- La3SnSb (Cmmm): r²SCAN+rVV10 shear modulus 29.9 GPa, E-modulus 75.8 GPa, Poisson's ratio 0.27, density ρ 6.59 g/cc, modulus of hydrostatic compression 53.8 GPa, A_U 0.09
- bismuth orthophosphate (I41/amd): r²SCAN shifted to the HSE06 gap photon energy at which the direct absorption coefficient reaches 1 μm⁻¹ 6.04 eV, theoretical absorption onset relative to the band gap 0.14 eV, photon energy at which the direct absorption coefficient reaches 10 μm⁻¹ 6.05 eV, absorption coefficient at 589 nm from direct transitions 0.00 per μm, ideal solar cell efficiency for a 0.5 μm thick absorber with direct absorption only 0.0 %
- Sr3Ag4Si4 (Immm): r²SCAN lightness (L*) 70, CIELAB red-green coordinate a* 1, yellowness (b*) 5, colour coordinate C* (CIELAB) 5
- Mg3Cu13 (P4mm): r²SCAN 3d orbital population per Cu atom (occupied states) 9.8, occupied Cu 3d band centre relative to E_F -3.10 eV
- Sr2Pt6SiB (R-3m): r²SCAN 5d orbital population per Pt atom (occupied states) 9.1, occupied Pt 5d band centre relative to E_F -3.29 eV, 3p orbital population per Si atom (occupied states) 3.0, occupied Si 3p band centre relative to E_F -4.15 eV, 2p orbital population per B atom (occupied states) 2.8, occupied B 2p band centre relative to E_F -4.73 eV
- Sc5Ta (Amm2): r²SCAN first-neighbor distance r(Sc–Sc) 3.09 Å, minimum scandium–tantalum bond distance d_min 3.09 Å
- Zn3MnF8 (Cm): r²SCAN+U formation energy -2.62 eV atom⁻¹
- MgCu5Au6 (Immm): r²SCAN shear modulus 26.5 GPa, E-modulus 74.9 GPa, Poisson's ratio 0.41, density ρ 14.1 g/cc, modulus of hydrostatic compression 144 GPa, A_U 10
- LiMnInI4 (P21/m): r²SCAN+U+rVV10 3d orbital population per Mn atom (occupied states) 5.3, occupied Mn 3d band center relative to the valence band maximum -4.02 eV, 5s orbital population per In atom (occupied states) 2.0, occupied In 5s band center relative to the valence band maximum -2.75 eV, 5p orbital population per In atom (occupied states) 0.9, 5p orbital population per I atom (occupied states) 5.5
- KAgAl2Cl8 (R-3): r²SCAN+rVV10 electric field gradient V_zz at K -0.31 ×10²¹ V/m², asymmetry parameter η of the K EFG tensor 0.00, absolute value of eQV_zz/h at the potassium nucleus 0.459 MHz, highest ν_NQR(K) 0.229 MHz, electric field gradient V_zz at Ag -0.79 ×10²¹ V/m², asymmetry parameter η of the Ag EFG tensor 0.00
- Sr2AuPaS5 (Cmc21): r²SCAN+rVV10 cell volume per atom 24.0 Å³ per atom
- Sr2MnPt3Ge4 (P-4m2): r²SCAN ρλ along the worst axis 62.1 ×10⁻¹⁶ Ω m², spin polarization P of the electric current 11 %
- Pd6GeBi (P4/mmm): r²SCAN unscreened plasma frequency 3.45 eV, √⟨v_F²⟩ 4.37 ×10⁵ m/s, product of resistivity and mean free path 19.4 ×10⁻¹⁶ Ω m², lowest plasma frequency ω_p 3.14 eV, Drude plasma energy (maximum over directions) 3.60 eV, figure of merit ρλ along the optimal transport axis 17.6 ×10⁻¹⁶ Ω m²
- CsYMgSe3 (P21/m): r²SCAN+rVV10 electric field gradient V_zz at Cs -4.42 ×10²¹ V/m², asymmetry parameter η of the Cs EFG tensor 0.90, absolute value of eQV_zz/h at the cesium nucleus 0.367 MHz, highest ν_NQR(Cs) 0.072 MHz, electric field gradient V_zz at Y 2.96 ×10²¹ V/m², asymmetry parameter η of the Y EFG tensor 0.70
- Pb2Ge(SeO3)4 (P21/c): r²SCAN distance to the convex hull 0.0 meV/atom, cohesive energy 3.95 eV atom⁻¹, density ρ 5.92 g/cc, formation energy with SOC -1.089 eV atom⁻¹ [experiment: Pb2Ge(SeO3)4 (monoclinic): density = 6.036 g/cm³ (single crystal, calculated from X-ray cell)]
- C10H10CoN4O4 (P21/c): HSE theoretical direct band gap 4.58 eV